First-principles data

With a mean-field microkinetic model on r²SCAN+rVV10//rev-vdW-DF2 (worse than guessing on published processes), we obtain for thermal ALD of Ru on Ru(0001) from Ru(dmbd)(CO)3, then chd (doses: 10 Pa for 2 s then 100 Pa for 10 s, with 5 s purges, chd: 1,3-cyclohexadiene, dmbd: 2,3-dimethylbutadiene) (remark: this model missed its lab check; the model has no sink for the precursor's carbon, so any that stays limits growth; no growth of Ru, with solid C favoured; that may be false, as this functional puts deposition too far uphill; not yet steady) a net number of Ru atoms deposited per unit area per cycle at 100 °C of 0.00 atoms/nm².
With a mean-field microkinetic model on r²SCAN+rVV10//rev-vdW-DF2 (worse than guessing on published processes), we obtain for RuSi deposition on (110)-oriented, Ru/Si-terminated CsCl-type RuSi by thermal ALD with RuH₂(PF₃)₄ dosed before Si₃H₈ (doses: 10 Pa for 2 s then 100 Pa for 10 s, with 5 s purges) (remark: this model missed its lab check; growth from the precursor alone may be false; no growth of RuSi; that may be false, as this functional puts deposition too far uphill) a net number of Ru atoms deposited per unit area per cycle at 100 °C of 0.00 atoms/nm² and a net number of Si atoms deposited per unit area per cycle at 100 °C of 0.00 atoms/nm².